Calculated properties

With PBEsol+DMFT, we obtain for V2Ga intermetallic (I4/mmm) a largest lasting moment of a d shell in the paramagnet of 0.306 μB, a largest instantaneous moment of a d shell of 1.905 μB and a mass enhancement of the quasiparticles of 1.351.
With r²SCAN, we obtain for magnesium silicon nitride (I-42d) (same cell size and shape as CdSiN2) a lowest optical phonon at the zone centre (negative if imaginary) of 242.5 cm⁻¹, a mean electronic relative permittivity of 4.338, a long-wavelength refractive index (mean over directions) of 2.083 and a birefringence (extraordinary less ordinary index) of 0.060.
Calculations on Sc4TiVNi6 intermetallic (C2/m) (under an applied pressure of 15 GPa) with r2SCAN+rVV10 yield a density of states within about 0.4 eV of the Fermi level of 0.721 states/eV per atom.
With r²SCAN, we obtain for Ca6ZrSe8 (Fm-3m) (at 2 GPa) a static permittivity of 11.8.